Simulation summary

PH3 adsorbed on bare TiN(100), coverage 0.86 per nm², intact / RPBE (remark: the program warned about an electronic state) / d_min(P_ads-Ti_surf) 2.75 Å